According to r2SCANh, Cs2CuMnCl6 in C2/m has a largest site-resolved magnetic moment of 4.45 μB, a magnetization of 0.16 T and a lowest energy among non-FM spin configurations, referenced to FM of -3 meV per magnetic atom. At the DFT-r2SCAN level, tetragonal Ga2GeSe in I-42d, tetragonal shows a magnetic moment of 0.00 μ_B/atom.